crystal & symmetry & system & functional & remark & result \\
\hline
α-cristobalite SiO2(101) with 4.9 single silanols per nm² & - & band of the O-H stretch of OH bonded to Si (one mode per cell) at the reacting site after the step O-H* + Mo(NtBu)2(NMe2)2 → O-Mo(NtBu)2(NMe2)* + HNMe2, 1.6 nm² cell & DFT (PBEsol) & not checked against measurements; the product may have lower forms & infrared intensity (per cell, field normal to the surface) 1.0 km/mol \\
monoclinic InGaZnO4 & P2/m & complex formed by a Si dopant on a Ga site and a native O interstitial, Ga and Zn ordered in rows, charge +1, C1 but nearly Cs symmetry, local vibrational mode: the 3rd highest of 4 & DFT (r2SCAN) & its lab check passed, but had no case like this & isotope shift of the harmonic wavenumber (³⁰Si in place of ²⁸Si at the defect's Si) -10.0 cm-1 \\